{"formula": "C₁₃H₁₇N₅OS₂Zn", "sg": "P1̄", "xc": "r2SCAN+rVV10", "unsigned quadrupole coupling constant (QCC) of O [MHz]": 10.4, "maximum oxygen nuclear quadrupole resonance (NQR) frequency [MHz]": 2.80}
{"formula": "Pd₅LaAs₂", "sg": "Immm", "xc": "r²SCAN", "unsigned quadrupole coupling constant (QCC) of As [MHz]": 52.7, "maximum arsenic nuclear quadrupole resonance (NQR) frequency [MHz]": 29.5}
{"formula": "CdBeZr", "sg": "Cmcm", "xc": "r²SCAN", "unsigned quadrupole coupling constant (QCC) of Be [MHz]": 0.218, "maximum beryllium nuclear quadrupole resonance (NQR) frequency [MHz]": 0.118, "principal component of the electric field gradient at the cadmium site [×10²¹ V/m²]": -9.67, "asymmetry parameter of the electric field gradient at Cd": 0.35}
{"formula": "SrCa10Mg2", "sg": "Fmmm", "xc": "r²SCAN", "unsigned quadrupole coupling constant (QCC) of Mg [MHz]": 3.52, "maximum magnesium nuclear quadrupole resonance (NQR) frequency [MHz]": 1.05}
{"formula": "C₁₄H₉ClN₄O₅S", "sg": "P1̄", "xc": "r2SCAN+rVV10", "unsigned quadrupole coupling constant (QCC) of Cl [MHz]": 74.3, "maximum chlorine nuclear quadrupole resonance (NQR) frequency [MHz]": 37.3}
{"formula": "ordered CuIn₀.₅Ga₀.₅Te₂", "sg": "I4̄", "xc": "r2SCAN+rVV10", "unsigned quadrupole coupling constant (QCC) of Ga [MHz]": 2.04, "maximum gallium nuclear quadrupole resonance (NQR) frequency [MHz]": 1.02, "principal component of the electric field gradient at the tellurium site [×10²¹ V/m²]": -25.5, "asymmetry parameter of the electric field gradient at Te": 0.69}
{"formula": "Bi2SbAs", "sg": "R3m", "xc": "r2SCAN+rVV10", "unsigned quadrupole coupling constant (QCC) of As [MHz]": 38.5, "maximum arsenic nuclear quadrupole resonance (NQR) frequency [MHz]": 19.3}
{"formula": "Sn₄Ir₃NiLa₂", "sg": "P4̄m2", "xc": "r²SCAN", "unsigned quadrupole coupling constant (QCC) of Ni [MHz]": 20.4, "maximum nickel nuclear quadrupole resonance (NQR) frequency [MHz]": 10.2}
{"formula": "Pd₅MgSb", "sg": "P4/mmm", "xc": "r²SCAN", "unsigned quadrupole coupling constant (QCC) of Sb [MHz]": 49.4, "maximum antimony nuclear quadrupole resonance (NQR) frequency [MHz]": 14.8}
{"formula": "SrMg2In4Al", "sg": "R-3m", "xc": "r²SCAN", "unsigned quadrupole coupling constant (QCC) of Mg [MHz]": 2.31, "maximum magnesium nuclear quadrupole resonance (NQR) frequency [MHz]": 0.693, "principal component of the electric field gradient at the aluminum site [×10²¹ V/m²]": -2.35, "asymmetry parameter of the electric field gradient at Al": 0.00, "unsigned quadrupole coupling constant (QCC) of Al [MHz]": 8.32, "maximum aluminum nuclear quadrupole resonance (NQR) frequency [MHz]": 2.50}
{"formula": "SnBiKS₃", "sg": "P2₁/m", "xc": "r2SCAN+rVV10", "unsigned quadrupole coupling constant (QCC) of Bi [MHz]": 36.4, "maximum bismuth nuclear quadrupole resonance (NQR) frequency [MHz]": 6.03, "principal component of the electric field gradient at the tin site [×10²¹ V/m²]": -16.9, "asymmetry parameter of the electric field gradient at Sn": 0.23}
{"formula": "ordered Ba₀.₅Ca₀.₅ZrO₃", "sg": "P4/mmm", "xc": "r²SCAN", "unsigned quadrupole coupling constant (QCC) of Ca [MHz]": 0.114, "maximum calcium nuclear quadrupole resonance (NQR) frequency [MHz]": 0.025, "principal component of the electric field gradient at the zirconium site [×10²¹ V/m²]": -0.24, "asymmetry parameter of the electric field gradient at Zr": 0.00, "unsigned quadrupole coupling constant (QCC) of Zr [MHz]": 1.02, "maximum zirconium nuclear quadrupole resonance (NQR) frequency [MHz]": 0.305}